{"formula": "amorphous InGaZnO4", "case": "Zn atom (bonded to 4 O at 1.91 to 1.99 Å), pristine structure from quench run 1", "xc": "r2SCAN", "remark": "such values missed their lab check; a learned potential made the glass", "zinc-67 quadrupolar coupling C_Q [MHz]": 22.0, "electric field gradient asymmetry parameter": 0.38}